(100)-oriented germanium (2×1 surface, 1 OH + 1 H on each dimer, all OH on one side of the dimer row), etch step (*Ge)2(*GeH)Ge(OH) + H2O(g) → (*Ge)2Ge(OH)2 + *GeH2 (H2O breaking the Ge-Ge dimer bond), the Ge whose 2.51 Å bond is severed, initially bonded to O (1.80 Å) and Ge (2.44, 2.45, 2.51 Å), simulation cell of 1.28 nm²
functional: transition-state theory on HSE06-D3(BJ)//r²SCAN+rVV10
remark: r2SCAN+rVV10 missed its lab check on barriers
log10 of the rate of crossing the barrier in s⁻¹ (from the gas at 1 Torr, per free site, 25 °C): -10.2
log10 of the rate of crossing the barrier in s⁻¹ (from the gas at 1 Torr, per free site, 250 °C): -5.1
log10 of the rate of crossing the barrier in s⁻¹ (from the gas at 1 Torr, per free site, 600 °C): -2.3
log10 of the rate constant of crossing the barrier in s⁻¹ (from the adsorbed state, 25 °C): -9.8
log10 of the rate constant of crossing the barrier in s⁻¹ (from the adsorbed state, 250 °C): -0.7
log10 of the rate constant of crossing the barrier in s⁻¹ (from the adsorbed state, 600 °C): 4.1

α-cristobalite SiO$_2$(101) with a single-silanol density of 4.9 nm⁻², reaction O-AlH2(NMe3)* + H2O → O-AlH(OH)(NMe3)* + H2 (co-reactant's ligand exchange; following O-H* + AlH3(NMe3) → O-AlH2(NMe3)* + H2; the grafted Al is bonded to one O of the surface), 1.63 nm² surface cell
functional: transition-state theory on HSE06-D3(BJ)//r²SCAN+rVV10
remark: r2SCAN+rVV10 missed its lab check on barriers; a higher saddle may lie on the way
log10 of the rate of crossing the barrier in s⁻¹ (from the gas at 1 Torr, per free site, 100 °C): 3.0
log10 of the rate of crossing the barrier in s⁻¹ (from the gas at 1 Torr, per free site, 200 °C): 2.6
log10 of the rate of crossing the barrier in s⁻¹ (from the gas at 1 Torr, per free site, 300 °C): 2.3
log10 of the rate of crossing the barrier in s⁻¹ (from the gas at 1 Torr, per free site, 400 °C): 2.0
log10 of the rate constant of crossing the barrier in s⁻¹ (from the adsorbed state, 100 °C): 4.7
log10 of the rate constant of crossing the barrier in s⁻¹ (from the adsorbed state, 200 °C): 6.2